Within HSE06, CdNiC2O6 (R-3) is found to have a magnetic moment of 0.20 μB/atom.

Within PBEsol+SOC, the Mn-Al compound MnAl (P4/mmm, No. 123) (under an applied pressure of 15 GPa) is found to have a magnetic moment of 0.89 μB/atom.

nickel tin fluoride (NiSnF₆) (R3̄, No. 148) (under an applied pressure of 5 GPa) was studied in r2SCAN+rVV10, where its magnetic moment equals 0.25 μB/atom.

FeGe2 (I4/mcm) (+2.4% biaxial strain in the (110) plane) was studied in PBEsol+SOC, where its magnetic moment equals 0.44 μB/atom.

Br5 I3 Mg2 V2 (Cm, No. 8) was studied in PBEsol+SOC (remark: not the ground state), where its magnetic moment equals 0.50 μB/atom.

Within PBEsol, MoMn2Al (Fm-3m) (-4.5% biaxial strain in the (001) plane) is found to have a magnetic moment of 0.22 μB/atom.

Within vdW-DF-C09, manganese platinum oxide (MnPtO₄) (I4₁md, No. 109) (remark: not the ground state) is found to have a magnetic moment of 0.47 μB/atom.

the Ti-Mo-Ni compound Ti₂MoNi (Fm3̄m, No. 225) (fixed Ti₂MoAl cell) was studied in r2SCAN, where its magnetic moment equals 0.06 μB/atom.